Within MACE-MPA-0 (machine-learned potential), LiRuAs (P-62m) is found to have a shear modulus (Hill average) of 39.99 GPa, a Young's modulus (Hill average) of 105.8 GPa, an elastic constant C11 of 222.5 GPa, an elastic constant C12 of 104.5 GPa, an elastic constant C13 of 88.76 GPa and an elastic constant C33 of 79.69 GPa.

MgCuSe2 (Cm, #8) was studied in PET-OMat-S (machine-learned potential), where its shear modulus (Hill average) equals 8.25 GPa, its Young's modulus (Hill average) equals 23.54 GPa, its Poisson's ratio (Hill average) equals 0.427, its longitudinal speed of sound in a polycrystal equals 3.877 km/s, its transverse speed of sound in a polycrystal equals 1.387 km/s and its elastic Debye temperature equals 163.1 K.

Within MACE-MPA-0 (machine-learned potential), MgScPdCu (F-43m, #216) is found to have a shear modulus (Hill average) of 31.19 GPa, a Young's modulus (Hill average) of 82.41 GPa, an elastic constant C11 of 101.3 GPa, an elastic constant C12 of 64.53 GPa, an elastic constant C44 of 44.42 GPa and a Poisson's ratio (Hill average) of 0.321.

YTaAl4 (F-43m, #216) was studied in PET-MAD-S 1.6 (machine-learned potential), where its shear modulus (Hill average) equals 77.72 GPa, its Young's modulus (Hill average) equals 188.1 GPa, its elastic constant C11 equals 217.8 GPa, its elastic constant C12 equals 53.25 GPa, its elastic constant C44 equals 74.84 GPa and its Poisson's ratio (Hill average) equals 0.210.

Within SevenNet-0 (machine-learned potential), Sc4B2SbTe (P-6m2) is found to have a shear modulus (Hill average) of 25.64 GPa, a Young's modulus (Hill average) of 68.51 GPa, an elastic constant C11 of 88.07 GPa, an elastic constant C12 of 53.83 GPa, an elastic constant C13 of 55.18 GPa and an elastic constant C33 of 132.7 GPa.

Within rVV10, Pb2PtS6 (C2/m, #12) is found to have a shear modulus (Hill average) of 18.38 GPa, a Young's modulus (Hill average) of 48.64 GPa and a Poisson's ratio (Hill average) of 0.323.

Within PET-MAD-S 1.6 (machine-learned potential), ordered Cd0.25Zn0.75Se0.5Te0.5 (P3m1, #156) is found to have a shear modulus (Hill average) of 21.18 GPa, a Young's modulus (Hill average) of 55.42 GPa, an elastic constant C11 of 75.60 GPa, an elastic constant C12 of 33.20 GPa, an elastic constant C13 of 29.72 GPa and an elastic constant C33 of 99.55 GPa.

Mn2FeGa (F-43m) was studied in PET-OMat-S (machine-learned potential), where its shear modulus (Hill average) equals 76.09 GPa, its Young's modulus (Hill average) equals 199.4 GPa, its elastic constant C11 equals 224.0 GPa, its elastic constant C12 equals 150.8 GPa, its elastic constant C44 equals 123.7 GPa and its Poisson's ratio (Hill average) equals 0.310.

B2GaAl2N5 (I-4m2, #119) was studied in PBEsol, where its shear modulus (Hill average) equals 159.8 GPa, its Young's modulus (Hill average) equals 394.9 GPa, its elastic constant C11 equals 505.3 GPa, its elastic constant C12 equals 50.84 GPa and its elastic constant C13 equals 169.0 GPa.

Within Stillinger-Weber (force field), ordered Cd0.75Zn0.25S0.25Te0.75 (R3m, #160) is found to have a shear modulus (Hill average) of 22.99 GPa, a Young's modulus (Hill average) of 59.59 GPa, an elastic constant C11 of 82.35 GPa, an elastic constant C12 of 33.60 GPa, an elastic constant C13 of 30.55 GPa and an elastic constant C33 of 83.96 GPa.

Within MACE-MPA-0 (machine-learned potential), ordered SrNi2Si0.5Ge1.5 (Amm2, #38) is found to have a shear modulus (Hill average) of 36.74 GPa, a Young's modulus (Hill average) of 91.65 GPa, a highest zone-centre vibration of the computed cell of 296.9 cm⁻¹, an energy of mixing from SrNi2Si2 and SrNi2Ge2 in the I4/mmm structure of -5.155 meV/atom, a Poisson's ratio (Hill average) of 0.247 and a longitudinal speed of sound in a polycrystal of 4.231 km/s.

Within PET-MAD-S 1.6 (machine-learned potential), ordered CaSnAs0.5P0.5 (P4mm, #99) is found to have a shear modulus (Hill average) of 29.30 GPa, a Young's modulus (Hill average) of 72.49 GPa, an elastic constant C11 of 84.81 GPa, an elastic constant C12 of 44.21 GPa, an elastic constant C13 of 13.64 GPa and an elastic constant C33 of 101.5 GPa.